Calculated properties

1. VSn2Se6 (C2/m), sheet, 1 layer: LDA (remark: doubtful: the cells may differ in a second way, such as a distortion that only some of them made, so their differences needn't come from the stated change) calculated band gap 0.00 eV
2. orthorhombic CoTeMoO₆ (P2₁2₁2), 2D form, 1L: HSE (remark: not the ground state) ionization potential 7.88 eV
3. CsRu2As2 (I4/mmm): GGA-PBEsol elastic constant C33 50.74 GPa, elastic constant C44 25.72 GPa, Poisson's ratio (Hill average) 0.274, longitudinal speed of sound in a polycrystal 3.258 km/s, transverse speed of sound in a polycrystal 1.818 km/s, elastic Debye temperature 210.8 K
4. rhombohedral ordered AlAs₀.₆Sb₀.₄ (R3m), neutral arsenic-on-aluminum antisite defect (site 5 of 5), 40-atom supercell: HSE calculated widest gap near the Fermi level 0.541 eV, calculated gap between filled and empty levels 0.541 eV
5. PbN2S2 (P212121), Se substituting for S (1-fold site), 1 in 16: HSE (remark: doubtful: it includes the strain energy of another functional's geometry) substitution energy 0.05 eV
6. Ta3Al (Pm-3n): r²SCAN lattice constant a 5.179 Å
7. orthorhombic LaPS (Pnma): HSE formation energy -1.86 eV per atom
8. gamma-H₄NI, 2D form, 2-layer: HSE06+D3 ionization potential 7.36 eV